DFT results

crystal & system & theory & remark & mean La ECoN & average bond length around lanthanum [Å] & mean La Bader charge [e] & mean number of cations bound to F & average bond length around fluorine [Å] & mean F Bader charge [e] \\
\hline
a free-standing (101) film of 6 cation layers cut from tetragonal (P42/nmc) HfO2 & indexed on a 3.6 × 3.6 × 5.2 Å cell, bare, doped with 1 La for Hf and 1 F for O per 45 Å² cell, dopants in the middle layers & r²SCAN+rVV10 & not checked against measurements; the doped film is only metastable & 7.8 & 2.426 & 2.15 & 3 & 2.250 & -0.80 \\